Task: estimate the r2SCAN result for Hf substituting for Ti in cubic TiS2 (space group Fd-3m) (1 in 16).
Answer: cell parameter a 9.848 Å, doped-site bond distance d_avg, averaged over the 6 nearest neighbours 2.522 Å and change in average atomic volume 1.022 %

Task: estimate the r2SCAN result for As on the Al site (As_Al) (next to 6 Al and 8 Ru) in Ru2Al3 (space group I4/mmm, No. 139) (6.67% As substitution).
Answer: cell parameter a 3.070 Å, c 14.35 Å, doped-site bond distance d_avg, averaged over the 14 nearest neighbours 2.797 Å and change in average atomic volume 0.040 %

Q: What does r2SCAN give for N on the S site (N_S) (next to 1 Cd and 3 Mg) in ordered Mg0.4Cd0.6S0.6Se0.4 (space group Cm, No. 8) (1/9 substitution)?
A: The cell parameter a is 7.094 Å, the unit-cell parameter b is 4.098 Å, the c is 17.19 Å, the doped-site bond distance d_avg, averaged over the 4 nearest neighbours is 2.103 Å and the change in average atomic volume is -3.561 %.

Task: estimate the r2SCAN result for ScHf2N3 (space group P-3m1, No. 164).
Answer: cell parameter a 3.192 Å, c 7.822 Å, crystallographic density D_x 10.68 g/cm^3, average nearest-neighbor distance 2.249 Å and minimum atomic pair distance r_min 2.240 Å